DFT results

At the r2SCAN level, Ti4Pd2In5 (P2/m) shows an electric field gradient Vzz at Pd of -4.87 ×10²¹ V/m², a Pd quadrupolar asymmetry parameter ηQ of 0.43, a magnitude of the Pd quadrupole coupling constant of 77.7 MHz and a highest NQR transition frequency for Pd of 22.6 MHz.
At the r2SCAN level, tetragonal Ba₃LaAg₄ (No. 123) shows an electric field gradient Vzz at La of 7.51 ×10²¹ V/m², a La quadrupolar asymmetry parameter ηQ of 0.00, a magnitude of the La quadrupole coupling constant of 37.4 MHz and a highest NQR transition frequency for La of 8.02 MHz.
At the r2SCAN level, orthorhombic CaMgNi₂In₄ (No. 38) shows an electric field gradient Vzz at Ca of 2.44 ×10²¹ V/m², a Ca quadrupolar asymmetry parameter ηQ of 0.72, a magnitude of the Ca quadrupole coupling constant of 2.40 MHz, a highest NQR transition frequency for Ca of 0.486 MHz, an electric field gradient Vzz at Mg of -1.27 ×10²¹ V/m² and a Mg quadrupolar asymmetry parameter ηQ of 0.78.
According to r2SCAN, orthorhombic Ca₂Pd₂In (No. 65) has an electric field gradient Vzz at Ca of 2.05 ×10²¹ V/m², a Ca quadrupolar asymmetry parameter ηQ of 0.64, a magnitude of the Ca quadrupole coupling constant of 2.03 MHz, a highest NQR transition frequency for Ca of 0.415 MHz, an electric field gradient Vzz at Pd of 8.73 ×10²¹ V/m² and a Pd quadrupolar asymmetry parameter ηQ of 0.78.
According to r2SCAN, NbVW (Imma) has an electric field gradient Vzz at Nb of -0.81 ×10²¹ V/m², a Nb quadrupolar asymmetry parameter ηQ of 0.88, a magnitude of the Nb quadrupole coupling constant of 6.28 MHz, a highest NQR transition frequency for Nb of 0.978 MHz, an electric field gradient Vzz at V of -2.31 ×10²¹ V/m² and a V quadrupolar asymmetry parameter ηQ of 0.32.
At the r2SCAN level, CeFe4Al8 (I4/mmm) shows an electric field gradient Vzz at Fe of -2.81 ×10²¹ V/m² and a Fe quadrupolar asymmetry parameter ηQ of 0.05.
At the r²SCAN+U+rVV10 level, trigonal RbTlVI₆ (No. 149) shows an electric field gradient Vzz at V of 0.30 ×10²¹ V/m², a V quadrupolar asymmetry parameter ηQ of 0.48, a magnitude of the V quadrupole coupling constant of 0.381 MHz, a highest NQR transition frequency for V of 0.080 MHz, an electric field gradient Vzz at I of -33.9 ×10²¹ V/m² and an I quadrupolar asymmetry parameter ηQ of 0.92.
According to r²SCAN+U, monoclinic Mg₃MnO₂(BO₃)₂ (No. 12) has an electric field gradient Vzz at Mn of 2.15 ×10²¹ V/m², a Mn quadrupolar asymmetry parameter ηQ of 0.89, a magnitude of the Mn quadrupole coupling constant of 17.2 MHz, a highest NQR transition frequency for Mn of 4.62 MHz, an electric field gradient Vzz at B of 2.73 ×10²¹ V/m² and a B quadrupolar asymmetry parameter ηQ of 0.60.
At the r2SCAN level, MnCu4Ga (Cmmm) shows an electric field gradient Vzz at Mn of -1.48 ×10²¹ V/m², a Mn quadrupolar asymmetry parameter ηQ of 0.31, a magnitude of the Mn quadrupole coupling constant of 11.8 MHz, a highest NQR transition frequency for Mn of 3.48 MHz, an electric field gradient Vzz at Ga of 1.25 ×10²¹ V/m² and a Ga quadrupolar asymmetry parameter ηQ of 0.81.
According to r2SCAN, tetragonal BaCuZnSi₂ (No. 119) has an electric field gradient Vzz at Ba of 4.03 ×10²¹ V/m², a Ba quadrupolar asymmetry parameter ηQ of 0.00, a magnitude of the Ba quadrupole coupling constant of 23.0 MHz, a highest NQR transition frequency for Ba of 11.5 MHz, an electric field gradient Vzz at Cu of -1.08 ×10²¹ V/m² and a Cu quadrupolar asymmetry parameter ηQ of 0.00.
At the r²SCAN+rVV10 level, La3AgN (Cmcm) shows an electric field gradient Vzz at Ag of 4.92 ×10²¹ V/m², an Ag quadrupolar asymmetry parameter ηQ of 0.88, an electric field gradient Vzz at N of 0.63 ×10²¹ V/m², a N quadrupolar asymmetry parameter ηQ of 0.62, a magnitude of the N quadrupole coupling constant of 0.309 MHz and a highest NQR transition frequency for N of 0.280 MHz.
At the r2SCAN level, tetragonal La₂Au₃Zn₄In (No. 115) shows an electric field gradient Vzz at La of 6.52 ×10²¹ V/m², a La quadrupolar asymmetry parameter ηQ of 0.07, a magnitude of the La quadrupole coupling constant of 32.5 MHz, a highest NQR transition frequency for La of 6.95 MHz, an electric field gradient Vzz at In of -11.4 ×10²¹ V/m² and an In quadrupolar asymmetry parameter ηQ of 0.00.
According to r²SCAN+U, trigonal CsMgCrF₆ (No. 149) has an electric field gradient Vzz at F of 7.21 ×10²¹ V/m² and a F quadrupolar asymmetry parameter ηQ of 0.45.
At the r²SCAN+rVV10 level, rhombohedral Ba₇LaRh₃ (No. 160) shows an electric field gradient Vzz at La of 2.92 ×10²¹ V/m², a La quadrupolar asymmetry parameter ηQ of 0.03, a magnitude of the La quadrupole coupling constant of 14.5 MHz, a highest NQR transition frequency for La of 3.11 MHz, an electric field gradient Vzz at Rh of 4.60 ×10²¹ V/m² and a Rh quadrupolar asymmetry parameter ηQ of 0.11.
According to r2SCAN, orthorhombic YAg₂Sb₂ (No. 63) has an electric field gradient Vzz at Y of 1.75 ×10²¹ V/m² and an Y quadrupolar asymmetry parameter ηQ of 0.15.
According to r2SCAN, Ba5Rh (Pmma) has an electric field gradient Vzz at Rh of 3.67 ×10²¹ V/m² and a Rh quadrupolar asymmetry parameter ηQ of 0.47.
At the r2SCAN level, γ-Mg₁₇Al₁₂ shows an electric field gradient Vzz at Al of -0.24 ×10²¹ V/m², an Al quadrupolar asymmetry parameter ηQ of 0.02, a magnitude of the Al quadrupole coupling constant of 0.838 MHz and a highest NQR transition frequency for Al of 0.251 MHz.
According to r²SCAN+rVV10, monoclinic GeTaF₇ (No. 11) has an electric field gradient Vzz at Ge of -12.5 ×10²¹ V/m², a Ge quadrupolar asymmetry parameter ηQ of 0.62, a magnitude of the Ge quadrupole coupling constant of 59.1 MHz, a highest NQR transition frequency for Ge of 9.54 MHz, an electric field gradient Vzz at Ta of 33.3 ×10²¹ V/m² and a Ta quadrupolar asymmetry parameter ηQ of 0.64.
According to r2SCAN, tetragonal Hf₄RhZn₃ (No. 123) has an electric field gradient Vzz at Rh of -6.34 ×10²¹ V/m² and a Rh quadrupolar asymmetry parameter ηQ of 0.00.
At the r2SCAN level, phase III sodium sulfate shows an electric field gradient Vzz at S of -0.54 ×10²¹ V/m², a S quadrupolar asymmetry parameter ηQ of 0.47, a magnitude of the S quadrupole coupling constant of 0.910 MHz and a highest NQR transition frequency for S of 0.472 MHz.
At the r²SCAN+rVV10 level, triclinic C₁₀H₁₄Cl₆N₄Sn (No. 2) shows an electric field gradient Vzz at Sn of 0.79 ×10²¹ V/m² and a Sn quadrupolar asymmetry parameter ηQ of 0.25.
At the r2SCAN level, tetragonal AgCu₂GeSe₄ (No. 121) shows an electric field gradient Vzz at Ag of 3.93 ×10²¹ V/m², an Ag quadrupolar asymmetry parameter ηQ of 0.00, an electric field gradient Vzz at Cu of -0.43 ×10²¹ V/m², a Cu quadrupolar asymmetry parameter ηQ of 0.00, a magnitude of the Cu quadrupole coupling constant of 2.29 MHz and a highest NQR transition frequency for Cu of 1.14 MHz.
According to r²SCAN+rVV10, K2TlNbBr8 (P-1) has an electric field gradient Vzz at Nb of 3.28 ×10²¹ V/m², a Nb quadrupolar asymmetry parameter ηQ of 0.34, a magnitude of the Nb quadrupole coupling constant of 25.4 MHz and a highest NQR transition frequency for Nb of 4.19 MHz.
At the r²SCAN+rVV10 level, monoclinic CsRbCdBr₄ (No. 11) shows an electric field gradient Vzz at Cs of -2.85 ×10²¹ V/m², a Cs quadrupolar asymmetry parameter ηQ of 0.81, a magnitude of the Cs quadrupole coupling constant of 0.236 MHz, a highest NQR transition frequency for Cs of 0.047 MHz, an electric field gradient Vzz at Rb of -3.15 ×10²¹ V/m² and a Rb quadrupolar asymmetry parameter ηQ of 0.34.